Computed values

| formula | symmetry | system | functional | remark | result |
|---|---|---|---|---|---|
| otherwise clean Ge(001)-2×1 | - | reaction CH3* → CH2* + H* (decomposition of an adsorbed fragment; the group's H moves to a surface Ge atom that is three or more bonds from its site) at the two atoms of one dimer (Ge-CH3 and Ge-H), 2.56 nm² cell | r²SCAN+rVV10 | this method missed its lab check on barriers; a lower path may exist; may be too high, as neighbouring dimers tilt alike at a saddle; other bonds change too | reverse barrier 2.01 eV |
| α-cristobalite SiO2(101) surface with 4.9 single silanol groups per nm² | - | band of the C-C stretch of CH bonded to two C and Ru (the lower in wavenumber of 2 such; one mode per cell) at the reacting site before the step O-Ru(C5H5)* + HCOOH → O-Ru(O2CH)* + CpH (earlier: RuCp2 binds at O-H and loses Cp as CpH), simulation cell of 1.6 nm² | rev-vdW-DF2 | - | mean length of the stretching bonds 1.441 Å |
| Ru | P63/mmc | in shear on (11-20) along [0001], other stresses relaxed | RPBE | past the first instability in r2SCAN | true shear stress (at 14% shear strain) 18.4 GPa; true shear stress (at 17.5% shear strain) 19.1 GPa; true shear stress (at 19.2% shear strain) 18.6 GPa; true shear stress (at 21% shear strain) 17.3 GPa |
| diamond cubic Si | - | defect pair of a substitutional Zn impurity and an interstitial Cr atom, charge +1, spin 3/2, about C3v symmetry, nucleus: Zn with 4 Si at 2.28 to 2.55 Å and 1 Cr at 2.45 Å, part of the defect, 2.45 Å from the atom with the most spin | r²SCAN on HSE06 geometries | may be spin-contaminated; rough, as it's sensitive to the k-mesh; the isotropic part lacks core polarization | isotropic ⁶⁷Zn hyperfine coupling a 2.22 MHz; axial ⁶⁷Zn hyperfine coupling b (A∥ = a + 2b) 1.74 MHz |
| pristine cobalt (0001) substrate | - | O atom (bonded to 2 H, and to Co of the surface) of intact adsorbed H2O, areal coverage of 1.19 per square nanometer | PBEsol ΔSCF on r²SCAN+rVV10 geometries | not checked against measurements | core-level O 1s binding-energy shift (relative to O bonded to 2 H in gaseous H2O, after adding the adsorbate-free surface's work function) -1.62 eV |
| bare NiAl(110) surface | - | surface Ni atom (bonded to 6 Al and 3 Ni, and to W of the adsorbate; 0.2 Å below the adsorbate-free surface's top heavy atom) beside intact adsorbed WCl6, areal coverage of 1.08 per square nanometer | RPBE ΔSCF on r²SCAN+rVV10 geometries | its lab check passed, but had no case like this; partly dissociated, with a bond stretched by over 18%; may be in another magnetic state; at best metastable, as a reacted form is lower | core-level Ni 2p3/2 binding energy (from the Fermi level, calibrated to one measured line) 852.93 eV; core-level Ni 2p3/2 binding-energy shift (relative to the substrate's own line) 0.05 eV |
| GaAlAs2 (P-4m2) doped with silicon to 3.4×10²⁰ cm⁻³ (3.12% of the gallium sites) | - | ordered alloy, periodic neutral dopants on -42m-symmetry sites, pristine r2SCAN cell | r²SCAN | not checked against measurements | mean nearest-neighbor distance of Si 2.408 Å; displacement of Si from the lattice site 0.00 Å; mean nearest-neighbor distance of the replaced atom in the undoped host 2.460 Å |
| amorphous In-Ga-Zn oxide (In:Ga:Zn = 3:1:1) | - | Zn atom (bonded to 3 O; to 4 O without the defect; 2.57 Å from the defect) at an O vacancy holding one H (charge +1; as H on metal; the missing O was bonded to 3 In and 1 Zn; nearest metals In at 2.1 Å, In at 2.2 Å, Zn at 2.6 Å, In at 2.7 Å and Zn at 2.9 Å) | r²SCAN | not checked against measurements; a learned potential made the glass; without the cell's charged background, about 0.2 eV higher per unit of positive charge; with the core hole its sign may differ | initial-state Zn 1s binding-energy shift (relative to its element's mean in the defect-free film) 0.73 eV; initial-state Zn 1s binding-energy shift (relative to the same atom without the defect) 0.74 eV |